Simulation summary

crystal  symmetry  case  theory  lattice parameter a [Å]  length of lattice vector b [Å]  c-axis lattice parameter [Å]  crystal density [g/cm^3]  average distance from each atom to its closest neighbor [Å]  minimum distance from Ru to its nearest neighbors [Å]
RbRu<sub>2</sub>Ge<sub>2</sub>  Fddd  -1% biaxial strain parallel to (100)  PBE  6.873  10.52  12.24  6.494  2.602  2.411